1. bare W(110) versus amorphous Si3N4 with 4.3 NH2 and 4.3 NH per nm², initial uptake of tetrakis(tert-butoxo)hafnium after the inhibitor acetylacetone (enol) (100 Pa; a full layer wherever it stays), precursor at 10 Pa: transition-state theory on optB88-vdW//r2SCAN+rVV10 (no better than guessing on published processes) (remark: r2SCAN+rVV10 missed its lab check on sticking probabilities; first steps on ideal surfaces, not a film's selectivity; one patch of a glass that a learned potential made; the limits are for a further step that takes 1 s or no time; the slab has a lower form; this approach missed its lab check on selectivity; uptake on W(110) may be too high) lower limit of log10 of the uptake rate on W(110) over that on Si3N4 (150 °C) 51.5, lower limit of log10 of the uptake rate on W(110) over that on Si3N4 (250 °C) 41.5, lower limit of log10 of the uptake rate on W(110) over that on Si3N4 (350 °C) 34.7, upper limit of log10 of the uptake rate on W(110) over that on Si3N4 (150 °C) 61.8, upper limit of log10 of the uptake rate on W(110) over that on Si3N4 (250 °C) 49.9, upper limit of log10 of the uptake rate on W(110) over that on Si3N4 (350 °C) 41.8